Computed values

Formula & Space group & System & Functional & Remark & Substitution energy E$_{sub}$ [eV] \\
\hline
Sr$_2$Pd$_3$AuGa$_4$ & P$\bar{4}$m2 & substitutional cadmium impurity at the gallium site (site 1 of 3), 1 in 16 & DFT (r2SCAN) & - & 0.45 \\
AlB2-type YB2 & P6/mmm & Cd substituting for Y, 1 in 8 & DFT (r2SCAN) & - & 3.03 \\
HfRuCo$_2$B & P2/m & substitutional iridium impurity at the ruthenium site, 1 in 6 & MACE-MPA-0 (machine-learned potential) & - & -0.33 \\
Ba$_4$GeP & Fddd & substitutional antimony impurity at the germanium site, 1 in 4 & mBEEF & doubtful: it includes the strain energy of another functional's geometry & -1.30 \\
Ti2Ni2Ag & P4/mbm & Ta substituting for Ti, 1 in 12 & r2SCAN+SOC & - & 0.63 \\
Zr$_2$Pd$_9$Cu & P4/mmm & substitutional yttrium impurity at the zirconium site, 1 in 4 & DFT (r2SCAN) & - & 0.12 \\
ordered GaAs$_{0.5}$Sb$_{0.5}$ & P1 & substitutional tellurium impurity at the arsenic site (site 2 of 2), 1 in 8 & DFT (r2SCAN) & doubtful & 0.82 \\
CaIrFeGe$_2$ & I$\bar{4}$m2 & substitutional copper impurity at the iron site, 1 in 5 & hybrid DFT (HSE06) & doubtful: it includes the strain energy of another functional's geometry & 0.11 \\